Calculated properties

[r²SCAN] monoclinic Ba2Pu3O8 in C2/m: magnetic moment = 0.92 μB per atom